DFT results

θ-tantalum nitride in P-6m2, hexagonal, point defect Cd$_{\mathrm{Ta}}$, 1 in every 18 substituted | r2SCAN+SOC | substitution energy 5.62 eV
Zn$_{2}$GeSiN$_{4}$ in I-4, tetragonal, point defect Sn$_{\mathrm{Ge}}$, 1 in every 4 substituted | PET-OMat-S (machine-learned potential) | substitution energy 1.25 eV
HfW$_{2}$C$_{2}$ in R-3m, rhombohedral, point defect P$_{\mathrm{C}}$, 1 in every 14 substituted | PBEsol | substitution energy 1.42 eV
A15 Mo$_{3}$Ir, point defect Cu$_{\mathrm{Ir}}$, 1 in every 8 substituted | r²SCAN | substitution energy 0.87 eV
Cd$_{2}$ZnSeTe$_{2}$ in P3m1, trigonal, point defect S$_{\mathrm{Te}}$ (site 3 of 4), 1 in every 16 substituted | PET-OMat-S (machine-learned potential) | substitution energy -0.42 eV
Zr$_{3}$Ti$_{3}$NbN$_{7}$ in Cm, monoclinic, point defect C$_{\mathrm{N}}$ (site 1 of 7), 1 in every 21 substituted | MACE-MPA-0 (machine-learned potential) | substitution energy 1.37 eV
Zr$_{2}$Ti$_{3}$Si$_{4}$ in P2$_{1}$/c, monoclinic, point defect In$_{\mathrm{Si}}$ (next to 1 Si, 5 Ti and 3 Zr), 1 in every 16 substituted | OFR2 (remark: doubtful: it includes the strain energy of another functional's geometry) | substitution energy 2.31 eV
cubic magnesium peroxide, point defect Cd$_{\mathrm{Mg}}$, 1 in every 16 substituted | r²SCAN | substitution energy 3.97 eV
MoCr$_{2}$ in Fd-3m, cubic, point defect Co$_{\mathrm{Cr}}$, 1 in every 16 substituted | r²SCAN | substitution energy -0.21 eV
6R-TaS2 in R3m, Sn substituting for Ta (site 2 of 2), 1 in 8 | rev-vdW-DF2 (remark: doubtful: it includes the strain energy of another functional's geometry) | substitution energy 4.08 eV
Sr3Sn2O7 in Cmcm, Br substituting for O (site 1 of 4), 1 in 28 | HSE06 (remark: doubtful: it includes the strain energy of another functional's geometry) | substitution energy 5.15 eV
HfZr$_{2}$N in R-3m, rhombohedral, point defect C$_{\mathrm{N}}$, 1 in every 7 substituted | r²SCAN | substitution energy 1.77 eV
Ga$_{4}$Al$_{2}$P$_{3}$As$_{3}$ in P-4m2, tetragonal, point defect Sn$_{\mathrm{Ga}}$ (site 1 of 2), 1 in every 16 substituted | r²SCAN (remark: doubtful) | substitution energy 1.91 eV
scandium iodide, point defect Y$_{\mathrm{Sc}}$ in a sheet, 1 in every 8 substituted | AM05 (remark: doubtful: it includes the strain energy of another functional's geometry) | substitution energy -0.63 eV
W in Im-3m, Re substituting for W, 1 in 32 | r²SCAN | substitution energy 0.15 eV
PtNi$_{3}$Cu$_{2}$Al$_{4}$ in P3m1, trigonal, point defect Cd$_{\mathrm{Al}}$ (next to 3 Al, 2 Ni and 3 Pt), 1 in every 16 substituted | r²SCAN | substitution energy 1.61 eV
KBa$_{3}$Ru$_{2}$O$_{9}$ in P-3m1, trigonal, point defect S$_{\mathrm{O}}$ (5-fold site), 1 in every 18 substituted | r²SCAN (remark: not the ground state) | substitution energy 1.81 eV
epsilon-InSe in P-6m2, Ir substituting for In (site 2 of 2), 1 in 16 | LDA (remark: doubtful: it includes the strain energy of another functional's geometry) | substitution energy 2.60 eV
red lead in Pbam, orthorhombic, point defect Ir$_{\mathrm{Pb}}$ (site 1 of 2), 1 in every 12 substituted | r²SCAN | substitution energy 0.55 eV
stannite-type Cu₂HgSnTe₄, boron replacing copper, 1 out of 8 | SevenNet-l3i5 (machine-learned potential) | substitution energy 1.83 eV
HfZr$_{3}$MoC$_{5}$ in R3m, rhombohedral, point defect F$_{\mathrm{C}}$ (site 3 of 5), 1 in every 15 substituted | HSE06 | substitution energy -3.39 eV
CsCuBi$_{2}$S$_{4}$ in P2$_{1}$/m, monoclinic, point defect Te$_{\mathrm{S}}$ (next to 4 Bi), 1 in every 16 substituted | SG4 (remark: doubtful: it includes the strain energy of another functional's geometry) | substitution energy 0.68 eV
AgP$_{3}$O$_{8}$ in C2/m, monoclinic, point defect Cu$_{\mathrm{Ag}}$, 1 in every 4 substituted | PBEsol | substitution energy 0.15 eV
Y$_{8}$GeAs$_{4}$S$_{3}$ in R-3m, rhombohedral, point defect Sn$_{\mathrm{As}}$ (site 2 of 2), 1 in every 8 substituted | HSE06 | substitution energy 2.56 eV